First-principles data

According to RPBE, the (001) Fe$_4$Ir$_3$Al surface (P2$_1$/m) has a ΔE$_{ads}$ of undissociated CO at the RPBE level of -1.92 eV.

According to RPBE, the (001) Mo$_3$GaSi$_5$ surface (I4mm) has a ΔE$_{ads}$ of undissociated CO at the RPBE level of -0.36 eV.

According to RPBE, the (101) Mn$_2$Co$_2$GeSi surface (P2$_1$/m) has a ΔE$_{ads}$ of undissociated CO at the RPBE level of -1.89 eV.

At the RPBE level, the (001) surface of ReAlSi (P4/nmm) shows a ΔE$_{ads}$ of undissociated CO at the RPBE level of -0.97 eV.